GeSiTa in P3_112 by PBEsol -> K0 181 GPa
Ir4La4PdZn3 in P2/m by r2SCAN -> K0 125 GPa
TiCoGe2 in P4/nmm by PET-OMat-S (machine-learned potential) -> K0 121 GPa
CoFe2Ni2Pd2 in Pm by EAM (force field) -> K0 157 GPa
Au3Ba2 in R-3m by PBEsol -> K0 40 GPa
La4PPdS2 in P2/m by HISS -> K0 77 GPa
HfMnPd6 in P6_3/mmc by PBEsol -> K0 189 GPa
Li6AgPdGa4Al6 in P-62m by HSE06 -> K0 65 GPa